Crystal  Symmetry  Method  Remark  Result
Al1 In1 O6 Sn1 Sr1  R3  GGA-PBEsol  -  mean high-frequency relative permittivity 4.305; long-wavelength index of refraction (isotropic average) 2.075; birefringence (n_e − n_o) -0.017
Hg1 Mg1 S2  I-42d  GGA-PBEsol  doubtful  mean high-frequency relative permittivity 6.224; long-wavelength index of refraction (isotropic average) 2.495